Simulation summary

- hexagonal Ge2 Li3 Mg3 Si1 [#189]: DFT (PBE) formation energy per atom -0.26 eV per atom
- tetragonal As1 Pu1 S1 [#129]: r2SCAN meta-GGA formation energy per atom -1.63 eV per atom
- rhombohedral B1 O3 Sb1 [#146]: DFT (PBE) formation energy per atom -1.83 eV per atom
- SbIBr2Cl6 [C2]: r2SCAN+D4 formation energy per atom -0.57 eV per atom
- jadeite (NaAlSi2O6) [#15]: r2SCAN meta-GGA formation energy per atom -3.01 eV per atom [measured: formation enthalpy -3030.9 kJ/mol (jadeite, 298 K)]
- orthorhombic Gd1 N4 Nb1 Ti1 [#36]: r2SCAN meta-GGA formation energy per atom -1.52 eV per atom
- trigonal Cl6 Fe1 Ir1 [#162]: r2SCAN+U+rVV10 formation energy per atom -0.83 eV per atom
- tetragonal Bi2 Ni2 Zn1 Zr1 [#115]: r2SCAN meta-GGA formation energy per atom -0.25 eV per atom
- rhombohedral Mn4 O1 Se3 [#160]: r2SCAN meta-GGA formation energy per atom -1.10 eV per atom
- rhombohedral Bi2 Ge2 Sb1 Te5 [#166]: r2SCAN+D4 formation energy per atom -0.13 eV per atom
- tetragonal Li1 Na1 S1 [#129]: DFT (PBE) formation energy per atom -1.23 eV per atom
- Ru3Pd [P63/mmc]: r2SCAN meta-GGA formation energy per atom 0.07 eV per atom